SiTiZr (P$\bar{6}$2m, No. 189)
functional: HSE
remark: without LO-TO splitting
highest optical phonon frequency at Γ: 446 1/cm

ordered In$_{0.2}$Ga$_{0.8}$Sb (Cm, No. 8)
functional: MACE-MPA-0 (machine-learned potential)
bulk modulus K: 47 GPa

HfO$_8$Ti$_2$Zr (Cm, No. 8), biaxially strained by -2.4% in the (001) plane, cell otherwise fixed
functional: HSE
calculated minimum vertical band gap: 4.715 eV

Y3Sc2SiTe5 (C2/m), +1.6% biaxial strain in the (010) plane
functional: r²SCAN+D3(BJ)
average volume per atom: 29.9 Å³ per atom

Hf2RuAl3 (P63/mmc), +3.6% uniaxial strain along [11-20], other dimensions held
functional: rMS-RPBEl
calculated E$_{gap}$: 0.00 eV

Ge$_3$Se$_2$SnTe$_2$ (P4mm, No. 99), -0.8% [110] uniaxial strain
functional: GGA-PBEsol
average volume per atom: 25.1 Å³ per atom

MgCu2SiSSe3 (Cm), Cm order with 50% unlike pairs
functional: GGA-PBEsol
ΔH$_f$: -0.55 eV atom⁻¹

ordered Sr$_{0.25}$Ba$_{0.75}$Au (P3m1, No. 156), in the unit cell of SrCa$_3$Au$_4$
functional: HISS
calculated E$_{gap}$: 0.00 eV

RhSnTe (P2$_1$/c, No. 14), +3% (010) biaxial strain
functional: r²SCAN
average volume per atom: 23.6 Å³ per atom

PtN2 (Pa-3), -0.5% biaxial strain in the (111) plane
functional: PET-MAD-S 1.6 (machine-learned potential)
average volume per atom: 9.3 Å³ per atom

AsLu8PS4 (Amm2, orthorhombic)
functional: r²SCAN
ΔH$_f$: -1.63 eV atom⁻¹

MnFePtNi (Pmmm)
functional: GGA-PBEsol
ΔH$_f$: -0.16 eV atom⁻¹